1. TlSr4Fe2O9 in Fmm2: r²SCAN+U ⟨q_Bader⟩(Tl) 1.38 e, ⟨q_Bader⟩(Sr) 1.60 e, ⟨q_Bader⟩(Fe) 1.90 e, ⟨q_Bader⟩(O) -1.29 e
2. N2H8InF5 in C2/c, no. 15: r²SCAN+rVV10 ⟨q_Bader⟩(N) -1.21 e, ⟨q_Bader⟩(H) 0.52 e, ⟨q_Bader⟩(In) 2.19 e, ⟨q_Bader⟩(F) -0.78 e
3. BeCd2O3 in Cmc2_1, no. 36: r2SCAN meta-GGA ⟨q_Bader⟩(Cd) 1.22 e, ⟨q_Bader⟩(Be) 1.76 e, ⟨q_Bader⟩(O) -1.40 e
4. double perovskite IrCuLa2O6 in P-1, no. 2: r²SCAN+U ⟨q_Bader⟩(La) 2.16 e, ⟨q_Bader⟩(Cu) 1.14 e, ⟨q_Bader⟩(Ir) 1.71 e, ⟨q_Bader⟩(O) -1.20 e
5. AlLaBa2Se5 in Cmc2_1, no. 36: r²SCAN+rVV10 ⟨q_Bader⟩(Ba) 1.46 e, ⟨q_Bader⟩(La) 1.83 e, ⟨q_Bader⟩(Al) 2.17 e, ⟨q_Bader⟩(Se) -1.38 e
6. In2Au9Ba in R-3m, no. 166: r2SCAN meta-GGA ⟨q_Bader⟩(Ba) 1.41 e, ⟨q_Bader⟩(Au) -0.28 e, ⟨q_Bader⟩(In) 0.57 e
7. PbCa2SrBr8 in P2/m, no. 10: r²SCAN+rVV10 ⟨q_Bader⟩(Sr) 1.60 e, ⟨q_Bader⟩(Ca) 1.58 e, ⟨q_Bader⟩(Pb) 1.23 e, ⟨q_Bader⟩(Br) -0.75 e
8. TlNa2K3F9 in P-3m1, no. 164: r2SCAN meta-GGA ⟨q_Bader⟩(K) 0.91 e, ⟨q_Bader⟩(Na) 0.89 e, ⟨q_Bader⟩(Tl) 1.94 e, ⟨q_Bader⟩(F) -0.72 e
9. Mn2CuRb3Br9 in P-3m1, no. 164: r²SCAN+U+rVV10 ⟨q_Bader⟩(Rb) 0.87 e, ⟨q_Bader⟩(Cu) 0.81 e, ⟨q_Bader⟩(Mn) 1.37 e, ⟨q_Bader⟩(Br) -0.68 e
10. ordered K0.75Na0.25H in Cmmm, no. 65: r2SCAN meta-GGA ⟨q_Bader⟩(K) 0.77 e, ⟨q_Bader⟩(Na) 0.85 e, ⟨q_Bader⟩(H) -0.79 e
11. IrHf in Cmcm, no. 63: r2SCAN meta-GGA ⟨q_Bader⟩(Hf) 1.80 e, ⟨q_Bader⟩(Ir) -1.80 e
12. YRbPo2 in R-3m, no. 166: r²SCAN+rVV10 ⟨q_Bader⟩(Rb) 0.76 e, ⟨q_Bader⟩(Y) 1.82 e, ⟨q_Bader⟩(Po) -1.29 e
13. CuBiTeO6 in P4_2nm, no. 102: r²SCAN+U ⟨q_Bader⟩(Bi) 2.33 e, ⟨q_Bader⟩(Cu) 1.33 e, ⟨q_Bader⟩(Te) 3.37 e, ⟨q_Bader⟩(O) -1.17 e
14. Cu2AuCl6 in C2/c: r²SCAN+U+rVV10 ⟨q_Bader⟩(Cu) 0.84 e, ⟨q_Bader⟩(Au) 0.85 e, ⟨q_Bader⟩(Cl) -0.42 e
15. LiMnH2P2O8 in P2_12_12, no. 18: r²SCAN+U ⟨q_Bader⟩(Li) 0.92 e, ⟨q_Bader⟩(Mn) 1.97 e, ⟨q_Bader⟩(H) 0.66 e, ⟨q_Bader⟩(P) 3.88 e, ⟨q_Bader⟩(O) -1.50 e
16. InPt2Y6 in Immm, no. 71: r2SCAN meta-GGA ⟨q_Bader⟩(Y) 1.23 e, ⟨q_Bader⟩(Pt) -2.54 e, ⟨q_Bader⟩(In) -2.31 e